Simulation summary

1. bixbyite In2O3, F substitutional on O complexed with a Mg substitutional on In, charge +1, spin 1/2, on the In site with 6 O at a mean 2.18 Å, about C1 symmetry, nucleus: In with 6 O at 2.13 to 2.30 Å, 4.83 Å from the atom with the most spin: PBEsol on HSE06 geometries (remark: the isotropic part lacks core polarization) A_iso(¹¹⁵In) -60.0 MHz, axial hyperfine parameter b for indium-115 (with A∥ = a + 2b) 2.40 MHz